First-principles data

r2SCAN run on AcPt2Si (space group Cmcm) finished: volume per atom = 21 Å3/atom
r2SCAN+rVV10 run on BiPdO2Cl (space group I4mm) finished: E_form = -1.0 eV per atom
HSE06 run on LiCuMnSe2 (space group I-4) finished: magnetic moment per atom = 0.0 μ_B/atom
PBE run on PdF3 (space group R-3) finished: magnetic moment per atom = 0.0 μ_B/atom; vs experimental value: saturation moment per atom 0.225 μB (LiSbF6 type, 4.2 K, magnetization vs 1/H)